First-principles data

| Formula | Case | Method | Remark | BE(Ni 2p3/2) relative to the Fermi edge with single-line experimental calibration [eV] |
|---|---|---|---|---|
| bare (010) surface of NiSi (space group Pnma, b < a and b < c) | surface Ni atom (bonded to 4 Si, and to Sn of the adsorbate; 0.1 Å above the adsorbate-free surface's top heavy atom) beside reacted Sn(NMe2)4 (split into C6H18N3Sn (on Ni and Si) and C2H6N (on Si)), surface coverage 0.44 nm⁻² | RPBE ΔSCF on r2SCAN+rVV10 geometries | its lab check passed, but had no case like this; the thin slab distorts; the surface is metastable, as it has a lower form; its calibration, in a metal, may not carry over; other products may be lower | 853.17 |